First-principles data

CuFe2Rh3S8 (R3m) by r2SCAN => E_f -0.58 eV atom⁻¹
FrCeZnTe3 (Cmcm) by r²SCAN+rVV10 => E_f -1.29 eV atom⁻¹
Sr3ZnRu2O9 (P-3m1) by r2SCAN => E_f -2.13 eV atom⁻¹
MgRhCuSn (F-43m) by r2SCAN => E_f -0.32 eV atom⁻¹